Calculated properties

Crystal	Symmetry	System	Functional	Remark	Result	expt.
NiPd	No. 63	spins alternating (100) planes	mBEEF	-	DOS within ~0.4 eV of EF 1.287 states/eV per atom; maximum site-projected spin moment 1.025 Bohr magnetons	-
Mg8SeTe7	Pmm2	-	HSE06 hybrid DFT	-	formation energy -1.08 eV/atom	-
Co₂MnPt₅	No. 65	-	r2SCAN meta-GGA	-	DOS within ~0.2 eV of EF 0.767 states/eV per atom; spin polarisation in the vicinity of the Fermi level -19.75 %; maximum site-projected spin moment 3.888 Bohr magnetons	-
CrIr₃La₂P₄	No. 115	-	rMGGAC	-	DOS within ~0.2 eV of EF 0.332 states/eV per atom; spin polarisation in the vicinity of the Fermi level -0.86 %; maximum site-projected spin moment 3.257 Bohr magnetons	-
C₂H₈AtN	No. 12	-	rVV10	-	lowest zone-center optical phonon frequency (negative if imaginary) 30.81 cm^-1	-
Ge₄Ni₇	No. 44	-	DFT (PBEsol)	-	formation energy -0.35 eV/atom	-
As₂HfPb₂Zr₃	No. 187	-	rev-vdW-DF2	doubtful: it includes the strain energy of another functional's geometry	formation energy -0.59 eV/atom	-
VPtGe	P21/m	-	r²SCAN+SOC	-	average volume per atom 14.5 Å³ per atom	-
AlNi	No. 12	+1.5% biaxial strain in the (001) plane	MACE-MPA-0 (machine-learned potential)	-	E(ε) − E(0) 4.894 meV per atom; average in-plane stress (tensile positive) 3.935 GPa	-
L12 Fe₃Pt	-	spins up-up-down	BEEF-vdW	-	net magnetic moment μ 0.66 μB/atom	Fe3Pt (Cu3Au (L1_2) type, ordered, Pm-3m): saturation moment per atom = 2.2 μB (extrapolated to 0 K, magnetization)
Ni₂O₆TaY	No. 146	-	HSE06 hybrid DFT	-	average volume per atom 11.4 Å³ per atom	-
AuIn₄Pd₂	No. 12	-	r2SCAN meta-GGA	-	DOS within ~0.2 eV of EF 0.390 states/eV per atom	-
Cl₆RaSn	No. 148	-	PET-MAD-S 1.6 (machine-learned potential)	-	average volume per atom 27.7 Å³ per atom	-
CoTi₂	No. 227	-	DFT-LDA	-	DOS within ~0.4 eV of EF 1.308 states/eV per atom	-
In3Al2PSb4	C2	+3% biaxial strain in the (001) plane	DFT (PBEsol)	-	E(ε) − E(0) 13.39 meV per atom; average in-plane stress (tensile positive) 2.475 GPa	-
NiRu₇	No. 47	-	HSE06 hybrid DFT	-	DOS within ~0.2 eV of EF 0.775 states/eV per atom	-
BaPt₄Y	No. 216	-	MS2	-	DOS within ~0.2 eV of EF 0.712 states/eV per atom	-
Hg₂PbTe₄Zn	No. 160	-	r2SCAN meta-GGA	-	electron effective mass 0.11 mₑ	-
CrN₄V₂W	No. 156	P3m1 order with 9% unlike pairs	DFT (PBEsol)	-	DOS within ~0.4 eV of EF 0.531 states/eV per atom; energy per atom referenced to the P6̄m2-ordered phase with 18% unlike pairs 15.45 meV per atom	-
PdNi4Cu4In3	P3m1	at 3 GPa	DFT (PBEsol)	-	average volume per atom 13.1 Å³ per atom	-
AlO₆RuSr₂	No. 225	-	DFT (PBEsol)	not the ground state	net magnetic moment μ 0.25 μB/atom	-
Ti4CrAlN2	P-6m2	-	AM05	-	theoretical E_gap 0.00 eV	-
CoCuNi	No. 129	-	DFT (PBEsol)	-	net magnetic moment μ 0.70 μB/atom	-
AlFe₁₄Ga	No. 65	-	HSE12	-	DOS within ~0.4 eV of EF 0.287 states/eV per atom; spin polarisation in the vicinity of the Fermi level -35.70 %; maximum site-projected spin moment 3.010 Bohr magnetons	-